Task: estimate the r2SCAN meta-GGA result for a (101)-oriented surface of Ag1 Nb3 O8 (space group Ibam, orthorhombic) (terminated by a half-occupied layer of O, with 2 O beneath).
Answer: calculated E_g(surface) 1.90 eV

Q: What does r²SCAN with HSE06 band edges give for F on O's site in Ga3O3(PO4) (space group R3m) (site 9b at 0.21 0.79 0.77, in the growth that favours it most)?
A: The formation energy with the Fermi level at midgap is -0.18 eV.

Q: What does r²SCAN+rVV10 give for a (10-1)-oriented surface of As3 Bi1 S6 (space group P21/m, monoclinic) (As-terminated, with S beneath)?
A: The surface relaxation Δz of the outer As atoms (relative to the slab center, outward positive) is -0.17 Å.

Q: What does r2SCAN meta-GGA give for a small electron polaron in F5 Hf1 Rb1 (space group Cmce, orthorhombic)?
A: The trapping energy E_trap is 1.10 eV, the depth of the level below the bottom of the conduction band is 2.64 eV, the structural distortion energy ΔE_dist is 1.54 eV and the hopping activation energy E_a is 0.36 eV.

Task: estimate the HSE06 hybrid DFT result for a (101)-oriented surface of Ba1 La2 O5 Pt1 (space group P4/mbm, tetragonal) (La-terminated, with 2 O beneath, from the bulk band edges).
Answer: IP 4.49 eV

Q: What does r²SCAN with HSE06 band edges give for the point defect O_{i} in Bi3 O7 Ta1 (space group P-1, triclinic) (Δμ at the growth limit of lowest defect ΔH_f) (remark: further charges may be stable)?
A: The formation energy with the Fermi level at midgap is 0.87 eV.

Task: estimate the r²SCAN with HSE06 band edges result for the point defect N_{Ga} in luzonite-type InGa3N4 (host decomposition products as atomic reservoirs).
Answer: formation energy with the Fermi level at midgap 6.54 eV

Task: estimate the r²SCAN+rVV10 result for SrMg2I6 (space group C2/m).
Answer: calculated E_gap 3.89 eV

Task: estimate the r2SCAN meta-GGA result for the (001) surface of W2CoB2 (space group Immm) (ending in CoB2 over W).
Answer: WF 5.20 eV

Q: What does r²SCAN with HSE06 band edges give for the point defect Na_{i} in cubic Dy2O3 (Δμ at the growth limit of lowest defect ΔH_f)?
A: The formation energy with the Fermi level at midgap is 0.46 eV.

Q: What does r²SCAN with HSE06 band edges give for the point defect Cr_{Sc} in zircon ScVO4?
A: The ZPL position for electron capture by a center of charge +1 is 2.86 eV, the relaxation energy for electron capture in charge state +1 is 0.76 eV, the average vibrational quantum for electron capture by a centre of charge +1 is 87 meV, the lower bound on the HR factor for electron capture at charge +1 is 8.8, the classical barrier for electron capture by multiphonon emission at a center of charge +1 is 1.45 eV and the luminescence peak if a centre of charge +1 captures an electron radiatively is 2.10 eV.

Q: What does r2SCAN meta-GGA give for a (001)-oriented surface of As1 Be1 P1 Sn1 (space group Cc, monoclinic) (terminated by a half-occupied layer of AsP, with BeSn beneath, from the bulk band edges)?
A: The conduction band minimum below the vacuum level is 4.30 eV.

Q: What does r²SCAN+rVV10 on a learned potential's paths give for Cd diffusion via vacancies in chalcopyrite CdSnP2 (ion charge: 2, path: the easiest)?
A: The migration energy is 1.08 eV.

Task: estimate the r²SCAN+rVV10 result for the (001) surface of BaMg2Se3 (space group Immm) (ending in BaSe over Mg, from the bulk band edges).
Answer: conduction band minimum below the vacuum level 2.46 eV

Task: estimate the r2SCAN meta-GGA result for a (101)-oriented surface of Al2 Sb1 Y5 (space group I4/mcm, tetragonal) (terminated by a half-occupied layer of Y, with Y and Al beneath).
Answer: surface relaxation Δz of the outer Y atoms (relative to the slab center, outward positive) -0.22 Å

Task: estimate the r²SCAN+rVV10 result for the (110) surface of PbSn3Te4 (space group Cmmm) (ending in half a plane of PbSn over 2 Te, from the bulk band edges).
Answer: conduction band minimum below the vacuum level 3.46 eV

Task: estimate the r²SCAN with HSE06 band edges result for the point defect Al_{Si} in olivine-type Mg2SiSe4 (remark: further charges may be stable).
Answer: ZPL position for electron capture by a center of charge 0 2.58 eV, relaxation energy for electron capture in charge state 0 0.57 eV, average vibrational quantum for electron capture by a centre of charge 0 29 meV, lower bound on the HR factor for electron capture at charge 0 19.5, classical barrier for electron capture by multiphonon emission at a center of charge 0 1.78 eV and luminescence peak if a centre of charge 0 captures an electron radiatively 2.01 eV

Task: estimate the DD-RSH-CAM result for the point defect Ni_{Cu} in Cu1 Er1 S2 (space group Pnma, orthorhombic) (remark: 4f levels left out).
Answer: ε(+1/0) − E_v 1.78 eV and E_c − ε(+1/0) 1.28 eV

Task: estimate the HSE06 hybrid DFT result for a S_{N}-Ca_{Al} pair in wurtzite AlN (remark: shallow levels aren't counted).
Answer: maximum stable charge 2 e and lowest stable charge state 0 e

Q: What does r²SCAN with HSE06 band edges give for the point defect As_{Al} in Ag1 Al3 As2 Se2 (space group P-4m2, tetragonal) (1d site at (0, 0, 0.5)) (remark: further charges may be stable)?
A: The spectral width of the emission at T = 300 K (e⁻ capture, initial q = +1) is 0.25 eV.

Q: What does r2SCAN meta-GGA give for the (Ca_Cu + Cu_Ca) defect complex in Ca1 Cu2 O3 (space group Pmmn, orthorhombic) (charge: 0)?
A: The close anti-site pair energy is 1.37 eV.

Q: What does r²SCAN with HSE06 band edges give for Mg on Tb's site in TbErAg2Se4 (space group Cmm2) (in the growth that favours it most)?
A: The formation energy with the Fermi level at midgap is -0.11 eV.

Q: What does r2SCAN meta-GGA give for the (10-10) surface of AlB2-type ZrB2 (space group P6/mmm) (ending in half a plane of Zr over B)?
A: The surface relaxation Δz of the outer Zr atoms (relative to the slab center, outward positive) is -0.08 Å.

Q: What does r2SCAN meta-GGA give for a random solid solution of Ca2Ga0.5Al1.5O5 (space group Ima2, orthorhombic)?
A: The average volume per atom is 11.5 A^3/atom.

Q: What does r²SCAN+rVV10 give for a (10-1)-oriented surface of Ba1 Ca1 Ge1 S4 (space group P21/m, monoclinic) (Ca-terminated, with 3 S beneath)?
A: The tensile surface stress τ averaged over in-plane directions is 0.2 N/m.

Task: estimate the r2SCAN meta-GGA result for a (100)-oriented surface of Ga2 O7 Si2 (space group P21/c, monoclinic) (O-terminated, with Ga, O and Si beneath).
Answer: surface relaxation Δz of the outer O atoms (relative to the slab center, outward positive) 0.16 Å

Task: estimate the HSE06 hybrid DFT result for a random solid solution of Sc2Te0.312Se2.688 (space group Fddd, orthorhombic).
Answer: calculated E_gap 1.23 eV

Task: estimate the r²SCAN with HSE06 band edges result for the point defect F_{O} in Ag1 Na3 O2 (space group Ibam, orthorhombic) (Δμ at the growth limit of lowest defect ΔH_f) (remark: further charges may be stable).
Answer: formation energy at the VBM for charge state +1 0.63 eV and formation energy at the VBM for charge state -1 4.37 eV

Task: estimate the r²SCAN+rVV10 result for a (103)-oriented surface of C9H7BrCuN3O2 (space group P-1, triclinic) (terminated by 2 H (out of C3H2), with O (out of O2NH), C2NHBr (out of C3N2HBr), a half-occupied layer of C, CN (out of C3N2HBr), ONH (out of O2NH), 3 C (out of C3H2) and CuH beneath, from the bulk band edges).
Answer: IP 4.90 eV

Task: estimate the r²SCAN with HSE06 band edges result for the point defect V_{O} in smithsonite (ZnCO3).
Answer: unpaired electron count at charge +2 0.00, unpaired electron count at charge +1 1, unpaired electron count at charge 0 0.00, unpaired electron count at charge -1 1 and unpaired electron count at charge -2 0.00

Task: estimate the r2SCAN meta-GGA result for a (111)-oriented surface of N2 W1 (space group Fd-3m, cubic) (terminated by a half-occupied layer of N, with W beneath, from the bulk band edges).
Answer: IP 6.15 eV

Q: What does r2SCAN meta-GGA give for a (11-22)-oriented surface of Ba3 Cr1 S5 (space group P63/mcm, hexagonal) (BaS2-terminated, with 2 Ba beneath)?
A: The surface relaxation Δz of the outer Ba atoms (relative to the slab center, outward positive) is 0.05 Å and the surface relaxation Δz of the outer S atoms (relative to the slab center, outward positive) is -0.34 Å.